When the gas-phase silylation Pt(acac)2 + SiH2Cl2 = Pt(SiHCl2)(acac) + Hacac (Hacac: acetylacetone (enol), acac: acetylacetonate) is calculated with ωB97X-D3(BJ), the Pt-O distance (reacting bond in the first reactant) is 1.99 Å, the Pt-O Mayer bond order (reacting bond in the first reactant) is 1.21, the Hirshfeld charge on the Pt in the first reactant is 0.34 e, the H-Si distance (reacting bond in the second reactant) is 1.47 Å and the H-Si Mayer bond order (reacting bond in the second reactant) is 0.94.